First-principles data

HfZrMo2O10 in P-1 by r2SCAN (remark: doubtful: the cell and its end members may not have kept one structure) -> ΔH_mix relative to ZrMoO₅ (C2/c) and HfMoO₅ (C2/c) -0.422 meV/atom